DFT results

Formula, Symmetry, System, Theory, Remark, Calculated energy band gap [eV], experiment
tetragonal intermetallic IrTi7, "I4/mmm, tetragonal", -, PBEsol, -, 0.00, -
rhombohedral Cd3Zn5Te8 (cadmium zinc telluride), "R3m, rhombohedral", under 1.5 GPa, PBEsol, -, 0.82, -
tetragonal KMnOSe, "P4/nmm, tetragonal", -, PBEsol, not the ground state, 0.00, -
Ga4N3F3, Cm, -, HSE06@PBE, -, 1.79, -
rhombohedral TiZrSnS6 (titanium zirconium tin sulfide), "R3, rhombohedral", -, r2SCAN+rVV10, -, 0.59, -
rhombohedral HfTiFe3Sb2 (hafnium titanium iron antimonide), "R3m, rhombohedral", cell parameters taken from HfTiFe3As2, HSE06, -, 1.94, -
trigonal intermetallic W3Co4Ag, "P3m1, trigonal", -, PBEsol+DMFT, -, 0.00, -
MgLu3Rh3Cu2, Amm2, +1.6% biaxial strain in the (001) plane, r2SCAN, -, 0.00, -
monoclinic CrTe2 (chromium telluride), "C2/m, monoclinic", up-up-down spin configuration, HSE06, -, 0.00, -
orthorhombic intermetallic FeCo10Ni, "Pmm2, orthorhombic", under 10 GPa, HSE06, -, 0.00, -
monoclinic V4Cd5O12 (vanadium cadmium oxide), "C2/c, monoclinic", cell parameters taken from V4Mn5O12, HSE06, -, 1.44, -
C11b MoGe2, -, +1.2% equibiaxial strain in (100), PBEsol, -, 0.00, "unstrained MoGe2 (phase not stated): band gap 0 eV (metallic, no gap)"
Rb2Al2BiAsH2, Pm, -0.8% uniaxial strain along [010], N12-SX, -, 2.02, -
monoclinic C2H6Hg, "P2_1/c, monoclinic", -, DD-r2SCANH, -, 6.91, -
CdSn5Te6, C2/m, +2% biaxial strain in the (001) plane, HSE06, -, 0.00, -
cubic intermetallic MgSr, "Pm-3m, cubic", -, HSE12+SOC, -, 0.00, -
monoclinic intermetallic Sc3Pt4Zn2, "C2/m, monoclinic", -, r2SCAN, -, 0.00, -
PbBiAsS5, P-1, -, r2SCAN, -, 1.76, -
cubic intermetallic KBaHgBi, "F-43m, cubic", -, HSE06, -, 1.09, -
tetragonal Ba2InO3Br, "P4/nmm, tetragonal", -, MS1, -, 2.19, -
tetragonal La2ZrO2 (lanthanum zirconium oxide), "I4/mmm, tetragonal", -, HSE06, -, 0.00, -
AuAlSe2, I-42d, -, HSE06, -, 1.17, -
CrRhPd6, P4/mmm, -, MS-PBEl, doubtful, 0.00, -
monoclinic Cu2Ga2STe3, "Pc, monoclinic", "P1 configuration, 42% heteroatomic pairs", PBEsol, doubtful: the gap is so narrow that the bands may be crossed or inverted, 0.09, -